Simulation summary

Crystal  System  Functional  Remark  Change in ionisation energy from the bare film (from the bulk band edge, mean of both faces) [eV]
a free-standing (101) film of 8 cation layers cut from polar orthorhombic (Pca21) ZrO2  polar axis c, with 1 × (Cl⁻ added on the positive face and H⁺ added on the negative face) per 37 Å² cell  one-shot HSE06 on r²SCAN+rVV10 orbitals and geometries  not checked against measurements; sensitive to the arrangement of H  -0.06